First-principles data

BLYP predicts that Al1 Ti1 Zn1 in P6₃/mmc, no. 194 (remark: doubtful) has an electronic density of states near the Fermi level (within about 0.2 eV) of 0.524 states/eV per atom. HSE06 predicts that CaAgBi in P-6m2 (on the lattice of CaAgSb) has an electronic density of states near the Fermi level (within about 0.2 eV) of 0.190 states/eV per atom. r2SCAN predicts that Co5 Ir2 Pt3 in P3m1, no. 156 has a net magnetic moment μ of 1.15 μB/atom. PBEsol predicts that CoCu in R-3m (at 2 GPa) has a net magnetic moment μ of 0.77 μB/atom. PBEsol predicts that Fe6 Mn1 in C2/m, no. 12 (+3% strain along [010], no Poisson relaxation) (remark: not the ground state; doubtful) has an electronic density of states near the Fermi level (within about 0.2 eV) of 1.507 states/eV per atom, a spin polarization near the Fermi level of -2.14 %, a largest atomic spin magnetic moment of 1.322 Bohr magnetons, an energy relative to the unstrained structure of 12.37 meV/atom and a stress along the uniaxial loading direction (positive for tension) of 10.63 GPa. PBE0-1/3 predicts that Al1 Sc1 Se2 Te2 Zn1 in C2, no. 5 has a calculated bandgap of 2.79 eV. PBEsol predicts that Rh1 Ta1 in Pm-3m, no. 221 has an enthalpy of formation of -0.24 eV/atom. rVV10 gives CH₄N₂O in P2₁2₁2, no. 18 (at a pressure of 0.5 GPa) a lowest Γ-point phonon frequency excluding acoustic modes (imaginary reported as negative) of 98.69 cm^-1.